crystal  symmetry  case  functional  remark  surface formation energy [J m-2]  lab value
(112̄0)-oriented ordered In₀.₅Ga₀.₅P surface  R3̄m  3.7 Å slab  DFT-LDA  doubtful: it includes the strain energy of another functional's geometry  0.65  -
(010)-oriented orthorhombic caesium lead bromide surface  -  6.8 Å slab  revTPSS  doubtful: it includes the strain energy of another functional's geometry  0.14  -
(010)-oriented AlGa₂N₃ surface  Imm2  9.5 Å slab  DFT (PBE)  doubtful: it includes the strain energy of another functional's geometry  1.78  -
(112̄0)-oriented wurtzite zinc telluride surface  P6₃mc  8.5 Å slab  DFT (PBEsol)  -  0.29  ZnTe (F-43m): surface energy = 0.56 J/m² ((110) face, fracture energy, fracture experiments)
(112̄0)-oriented NbTaCP surface  P6̄m2  4.0 Å slab  SevenNet-l3i5 (machine-learned potential)  doubtful: the cells may differ in a second way, such as a distortion that only some of them made, so their differences needn't come from the stated change  1.04  -
(100)-oriented MoWGe₂Si₂ surface  C2/m  16.2 Å slab  BLYP  doubtful: it includes the strain energy of another functional's geometry  1.05  -
(010)-oriented ordered Cd₀.₂₅Zn₀.₇₅O surface  Cm  5.0 Å slab  DFT (PBE)  doubtful: it includes the strain energy of another functional's geometry  0.98  -
(0001)-oriented β-trisilicon tetranitride surface  P6₃/m  7.3 Å slab  TPSS  doubtful: it includes the strain energy of another functional's geometry  2.81  Si3N4 (phase not stated): mean surface energy = 1.8 J/m² (powder, clean, not oxidised)
(001)-oriented Mo₄W₃ surface  C2/m  15.7 Å slab  EAM (force field)  -  2.55  -
BeSnAs2  R3m  (11-20) surface, 4.0 Å film  DFT-LDA  doubtful: it includes the strain energy of another functional's geometry  0.66  -
ZrTi2N3  I4/mmm  (110) surface, 8.7 Å film  PET-MAD-S 1.6 (machine-learned potential)  -  1.28  -
ReSTe  F-43m  (001) surface, 5.1 Å film  PBE+rVV10L  doubtful: it includes the strain energy of another functional's geometry  0.72  -
(110)-oriented zincblende gallium monoarsenide surface  F4̄3m  12.2 Å slab  DFT (PBE)  -  0.56  surface energy = 0.86 J/m² (zinc-blende, (110) face)
(100)-oriented germanium(IV) selenide surface  Fdd2  6.9 Å slab  revTPSS  doubtful: it includes the strain energy of another functional's geometry  0.28  -
D019 YAl3  P63/mmc  (0001) surface, 6.8 Å film  DFT (PBE)  doubtful: it includes the strain energy of another functional's geometry  1.23  -
(001)-oriented rocksalt lead monoselenide surface  Fm3̄m  9.2 Å slab  PET-OMat-S (machine-learned potential)  -  0.21  -
(111)-oriented 3C-metallic silver surface  -  9.6 Å slab  MACE-MPA-0 (machine-learned potential)  -  0.70  Ag (Fm-3m): mean surface energy = 1.1 J/m² (at the melting point)
(010)-oriented ordered CdSe₀.₂Te₀.₈ surface  R3m  4.6 Å slab  DFT (PBE)  -  0.16  -
(111)-oriented cuprite red copper oxide surface  -  4.9 Å slab  DFT (PBEsol)  -  0.91  -
(001)-oriented S-phase Al₂CuMg surface  -  14.2 Å slab  DFT (PBE)  doubtful: it includes the strain energy of another functional's geometry  1.35  -
(100)-oriented cristobalite-type aluminium orthophosphate surface  I4̄  7.6 Å slab  DFT (PBE)  -  1.10  -
(100)-oriented AlCuAg surface  I4mm  14.2 Å slab  MACE-MPA-0 (machine-learned potential)  -  1.18  -
(110)-oriented CsCl-type NiBe surface  -  9.1 Å slab  SevenNet-l3i5 (machine-learned potential)  -  2.19  -
Hg3ZnSe2Te2  Cm  (010) surface, 8.7 Å film  MACE-MPA-0 (machine-learned potential)  -  0.09  -
(112̄0)-oriented Al₂InCaAs surface  P3m1  4.4 Å slab  PET-OMat-S (machine-learned potential)  -  0.48  -
thortveitite-type In2Ge2O7  C2/m  (110) surface, 5.3 Å film  DFT (PBE)  -  0.80  -
BaAg2TiSe4  I222  (010) surface, 7.5 Å film  DFT (PBE)  doubtful: it includes the strain energy of another functional's geometry  0.08  -
Cd3SeTe2  Imm2  (010) surface, 20.2 Å film  LAK  doubtful: it includes the strain energy of another functional's geometry  0.28  -
(112̄0)-oriented PbGe₃ surface  P3m1  10.5 Å slab  DFT (PBE)  doubtful: it includes the strain energy of another functional's geometry  0.50  -
(110)-oriented B2 muriate of potash surface  -  13.6 Å slab  DFT (PBE)  -  0.18  KCl (Fm-3m): mean surface energy = 0.11 J/m² (298 K)
LuHf2Zr  P-6m2  (11-20) surface, 9.7 Å film  DFT (PBE)  doubtful: it includes the strain energy of another functional's geometry  1.54  -
(110)-oriented AlAgRhRu surface  F4̄3m  8.7 Å slab  DFT (PBE)  -  1.50  -